First-principles data

[r2SCAN meta-GGA] lithium cerium uranium nitride (Li₆Ce₂UN₆) [No. 162]: 5d-projected local density of states at the Fermi level per eV per cerium atom = 0.045, 4f-projected local density of states at the Fermi level per eV per cerium atom = 3.44, 6d-projected local density of states at the Fermi level per eV per uranium atom = 0.020, 5f-projected local density of states at the Fermi level per eV per uranium atom = 0.11, 2p-projected local density of states at the Fermi level per eV per nitrogen atom = 0.015